DFT results

According to LAK on r²SCAN geometries, a Ga atom (bonded to 4 O; 3.51 Å from the defect) at interstitial H (charge -1; as H on metal; nearest metals Zn at 1.6 Å, Zn at 1.7 Å, Ga at 2.5 Å, Ga at 2.8 Å and In at 3.5 Å) in amorphous InGaZnO$_{4}$ (remark: such values missed their lab check; a learned potential made the glass; usually not the lowest form at this charge; includes a lasting rearrangement of the glass) has a quadrupole coupling C_Q of ⁷¹Ga of 17.9 MHz.